EuPb4Sb3O13 in Cm by DFT (r2SCAN) -> ΔE_hull 0.0 meV per atom, cohesive energy of the solid 4.47 eV per atom, ρ_calc 8.27 g/cm3, energy of formation including the spin-orbit interaction -1.648 eV per atom
Na3GaP2 (sodium gallium phosphide) in Ibam by DFT (r2SCAN) -> C11 30.2 GPa, C12 24.7 GPa, C13 14.8 GPa, C22 52.3 GPa, C23 25.3 GPa, C33 47.6 GPa